Simulation summary

Compound; System; Method; Remark; Result
Ru in place of one Mo atom 4.6 Å below the Si-terminated hexagonal MoSi2(10-11) surface; -; RPBE on rescaled rev-vdW-DF2 geometries; the same calculation in rev-vdW-DF2 missed its lab check on pure metals; Ru_Mo defect formation energy with chemical potentials from solid Ru and solid Mo 0.15 eV
single B-for-Si substitution 2.1 Å under the terminating Sc plane of ScSi(010); axes c < a < b; RPBE on rescaled rev-vdW-DF2 geometries; "the same calculation in rev-vdW-DF2 missed its lab check on pure metals; run without spin, though it may be magnetic"; energy change on replacing one silicon atom with boron drawn from gaseous BH3 less 3/2 H2, the removed atom going to solid silicon 0.14 eV
substitutional W at a top-layer Si site of the Si-terminated NbSi2(10-12) surface; relaxed W position: off-site; rev-vdW-DF2; this method missed its lab check on pure metals; "W_Si defect formation energy with chemical potentials from solid W and solid Si 3.06 eV; E_segr from a like site at 4.1 Å depth to this site (negative if exothermic) 0.65 eV"
Ir at an Zr site in a-ZrB2; site-averaged; r2SCAN meta-GGA; "not checked against measurements; a learned potential made the glass"; substitutional energy with respect to bulk iridium and bulk zirconium 1.55 eV
Sb in place of one Ru atom 1.3 Å below the Al-terminated RuAl(100) surface; -; rev-vdW-DF2; "this method missed its lab check on pure metals; metastable, as the impurity lies over 1 eV lower away from the site"; "energy change on replacing one ruthenium atom with antimony drawn from gaseous SbH3 less 3/2 H2, the removed atom going to solid ruthenium 1.27 eV; E_segr from a like site at 4.3 Å depth to this site (negative if exothermic) 1.13 eV"
substitutional B atom in the top layer of Ta(110); relaxed B position: off-site; r2SCAN+rVV10 on rescaled rev-vdW-DF2 geometries; the same calculation in rev-vdW-DF2 missed its lab check on pure metals; "energy change on replacing one tantalum atom with boron drawn from gaseous BH3 less 3/2 H2, the removed atom going to solid tantalum -0.48 eV; E_segr from a like site at 4.6 Å depth to this site (negative if exothermic) -1.25 eV"
Ni substituting for one Al atom at a depth of 5.4 Å in Al-terminated Al3Ti(110); -; RPBE on rescaled rev-vdW-DF2 geometries; the same calculation in rev-vdW-DF2 missed its lab check on pure metals; formation energy of substitutional Ni with respect to elemental solid Al and ferromagnetic bulk Ni 0.40 eV
Cl in place of one N atom in the top plane of the N-terminated ε-TaN(10-11) surface; Cl relaxes off the site; RPBE on rescaled rev-vdW-DF2 geometries; "the same calculation in rev-vdW-DF2 missed its lab check on pure metals; metastable, as the impurity lies lower away from the site"; "substitution energy (Cl taken from gaseous HCl minus ½ H2, N returned to gaseous NH3 minus 3/2 H2) 0.00 eV; E_segr from a like site at 4.8 Å depth to this site (negative if exothermic) -5.77 eV"